Simulation summary

Crystal & Symmetry & Theory & Bulk modulus B [GPa] \\
\hline
TaGe$_2$ & Pnma & LDA & 164 \\
NbRb$_3$O$_4$ & Pnma & r2SCAN & 28 \\
Ni$_2$GeSi & Pmn2$_1$ & LDA & 181 \\
TlDy$_{15}$O$_{25}$ & P1 & r2SCAN & 151 \\
NiLaSi$_2$ & Cmcm & r2SCAN & 115 \\
Zr$_5$Ge$_3$Te & C2/c & r2SCAN & 119 \\
AuCa$_2$C$_8$ & C2/m & r2SCAN & 100 \\
Zr3InC2Bi & P2/m & r2SCAN & 111 \\
Na2Fe2Co5Ni3P6 & P-4m2 & r2SCAN & 96 \\
CaNaHO & Cm & r2SCAN+rVV10 & 56 \\
Hf$_{10}$C$_6$As$_5$ & P6$_3$/mmc & r2SCAN & 178 \\
Al$_2$BeCo$_3$ & P$\bar{3}$m1 & r2SCAN & 200 \\
FeMn$_2$NbZrSi & Cmc2$_1$ & r2SCAN & 150 \\
Al$_4$ZnCo$_5$ & P4/mmm & r2SCAN & 147 \\
Rb$_7$GaBF$_4$Br$_7$ & R3m & r2SCAN+rVV10 & 15 \\
Zn$_2$MgO$_3$ & Immm & r2SCAN & 184 \\
NaSr7Al4Nb4O24 & P-43m & r2SCAN & 183 \\
BiAu$_3$Pd$_4$ & I4/mmm & r2SCAN+rVV10 & 162 \\
PdMg$_3$ & P6$_3$/mmc & r2SCAN & 63 \\
Sn$_2$Ti$_2$Hf$_5$N$_6$ & P$\bar{6}$m2 & r2SCAN & 185 \\
PdRuF6 & R-3 & r2SCAN & 37 \\
Sr4PtBO3N & P4/nmm & r2SCAN+rVV10 & 108 \\
Ba$_3$SiO & Cmcm & r2SCAN+rVV10 & 36 \\
Fe7Co11 & Cmmm & r2SCAN & 200 \\